1. amorphous InGaZnO4, reaction In-O + NH3 → In-NH2 + H-O of one molecule with one In-O bond, at one 2.13 Å bond picked as typical, with the attacked In bonded to 5 O, and the leaving O to 1 Ga, 2 Zn and 1 In at angles of 110°, 114° and 116° to the bond, in the product: r2SCAN+rVV10 (remark: a learned potential made the glass; other bonds change too) In–O distance (attacked atom to leaving atom) 3.54 Å, In···N separation of the attacked centre and the guest molecule's N 2.20 Å, N(molecule)–H(transferred) distance 1.92 Å, O(leaving)–H(transferred) distance 0.97 Å